Crystal & Functional & Grain boundary energy [J/m2] \\
\hline
Σ = 11 (332) boundary in molybdenum & LDA (VASP, on a learned potential's structure, mesh ang: 32) & 1.878 \\